1. orthorhombic NiGe in Pnma: r2SCAN N(E) within ~0.4 eV of E_F 0.291 states/eV per atom
2. Zr5SiSn3 in P6_3/mcm, in the unit cell of Zr5CuSn3: PBEsol N(E) within ~0.4 eV of E_F 0.586 states/eV per atom
3. GeRuSe4 in Cmmm: PBEsol N(E) within ~0.4 eV of E_F 0.854 states/eV per atom
4. Al3B3N4P2 in P3m1: optB88-vdW N(E) within ~0.4 eV of E_F 0.144 states/eV per atom
5. Zr2CN in Imma: PBEsol N(E) within ~0.4 eV of E_F 0.247 states/eV per atom, energy difference ΔE with respect to the R-3m ordered configuration -1.443 meV/atom
6. rutile VO2 in P4_2/mnm, alternating spin-up and spin-down (110) planes: PBE N(E) within ~0.4 eV of E_F 0.718 states/eV per atom, largest on-site spin moment 0.860 μ_B, energy relative to the ferromagnetically initialized configuration 65.76 meV per V atom
7. HfTa3O8 in Cmmm: PBEsol (remark: doubtful) N(E) within ~0.4 eV of E_F 0.803 states/eV per atom
8. NaFeO2 in R-3m, alternating spin-up and spin-down (10-11) planes: LDA (remark: doubtful) N(E) within ~0.4 eV of E_F 0.713 states/eV per atom
9. TaWSe4 in Pmmn, uniaxial strain ε = +2% along [001]: PBEsol (remark: doubtful) N(E) within ~0.4 eV of E_F 0.453 states/eV per atom
10. Sn4S3Se4Te in P3m1, uniaxial strain ε = +1.5% along [0001]: r2SCAN+D3(BJ) N(E) within ~0.4 eV of E_F 0.115 states/eV per atom, energy relative to the unstrained structure 0.379 meV/atom, tension-positive uniaxial stress 0.377 GPa
11. Ru2RhAl3 in Pmmm: rev-vdW-DF2 (remark: doubtful) N(E) within ~0.4 eV of E_F 0.541 states/eV per atom
12. Mg2VO4 in Fd-3m, treated as non-magnetic: PBEsol+U (remark: doubtful: the average over energy may be far from the value at the Fermi level itself, and can even change the other way) N(E) within ~0.4 eV of E_F 0.726 states/eV per atom
13. HfTaNb4N6 in Pm, uniaxial strain ε = -3.6% along [010]: PBEsol (remark: doubtful: it relaxed to a cell whose proportions differ from the given one's by over 8%) N(E) within ~0.4 eV of E_F 0.276 states/eV per atom, energy relative to the unstrained structure 24.60 meV/atom, tension-positive uniaxial stress -20.37 GPa
14. FeO2 in Fd-3m: r2SCAN N(E) within ~0.4 eV of E_F 0.484 states/eV per atom, degree of spin polarisation around E_F -99.87 %, largest on-site spin moment 1.874 μ_B
15. ZrSn3S6Te2 in Cm, (001) plane strained biaxially by +1.2%: PBE N(E) within ~0.4 eV of E_F 0.224 states/eV per atom, average in-plane stress (σ_xx + σ_yy)/2 (tensile > 0) 0.497 GPa
16. Rh6B2Sn5 in P-62m, +1.6% uniaxial strain along [11-20], other dimensions held: PBE N(E) within ~0.4 eV of E_F 0.312 states/eV per atom
17. TiNiCo2Si2 in P21/c, +3.6% shear strain between [100] and [010]: LDA N(E) within ~0.4 eV of E_F 0.756 states/eV per atom
18. Nb4C3Si MAX phase, shear strain of +3.6% between the [0001] and [1-100] directions: PBEsol N(E) within ~0.4 eV of E_F 0.436 states/eV per atom, energy relative to the unstrained structure 10.30 meV/atom, τ_shear 7.373 GPa
19. SiGe2Sb4 in P2_1/m: PBEsol N(E) within ~0.4 eV of E_F 0.343 states/eV per atom
20. AgSbOTe in P3m1, at 2 GPa: PBE+D3(BJ) N(E) within ~0.4 eV of E_F 0.411 states/eV per atom
21. FePd2Pt in Fmmm, treated as non-magnetic: r2SCAN N(E) within ~0.4 eV of E_F 1.766 states/eV per atom
22. W2Zr2S5Se3 in P3m1, in the unit cell of W2Mo2S5Se3: rev-vdW-DF2 N(E) within ~0.4 eV of E_F 0.301 states/eV per atom
23. Ir2CoNi5Si8 in Pm, +4.5% equibiaxial strain in (001), other strain components zero: r2SCAN N(E) within ~0.4 eV of E_F 0.328 states/eV per atom
24. TiTaCo8Cu2 in R3m, uniaxial strain ε = -3% along [0001]: PBEsol N(E) within ~0.4 eV of E_F 1.237 states/eV per atom, degree of spin polarisation around E_F -46.61 %, largest on-site spin moment 1.074 μ_B, energy relative to the unstrained structure 9.185 meV/atom, tension-positive uniaxial stress -8.591 GPa
25. VHfSSe3 in P3m1, no spin: vdW-DF-cx N(E) within ~0.4 eV of E_F 0.516 states/eV per atom
26. cubic perovskite BaRuO3: PW91 N(E) within ~0.4 eV of E_F 0.628 states/eV per atom, degree of spin polarisation around E_F -0.94 %, largest on-site spin moment 1.197 μ_B
27. ZrMnSi in Pnma, FM: PBEsol N(E) within ~0.4 eV of E_F 0.754 states/eV per atom, degree of spin polarisation around E_F 12.34 %, largest on-site spin moment 1.658 μ_B
28. B1 CdTe: LDA N(E) within ~0.4 eV of E_F 0.365 states/eV per atom, total energy per atom referenced to the wurtzite (B4) structure 113.8 meV/atom
29. Fe2CoNi3B6 in Amm2, (010) plane strained biaxially by -1.5%: revTPSS N(E) within ~0.4 eV of E_F 0.425 states/eV per atom, degree of spin polarisation around E_F -8.37 %, largest on-site spin moment 1.232 μ_B
30. CaLa2Cu2O6 in I4/mmm: revTPSS N(E) within ~0.4 eV of E_F 0.148 states/eV per atom
31. Pd2TeSe3 in P2_1, (010) plane strained biaxially by -0.75%: MS2 N(E) within ~0.4 eV of E_F 0.559 states/eV per atom
32. Cu2FeSSe2 in P3m1, +2% uniaxial strain along [11-20], other dimensions held: PBEsol N(E) within ~0.4 eV of E_F 0.516 states/eV per atom, degree of spin polarisation around E_F -13.28 %, largest on-site spin moment 2.613 μ_B, energy relative to the unstrained structure 2.831 meV/atom, tension-positive uniaxial stress 2.498 GPa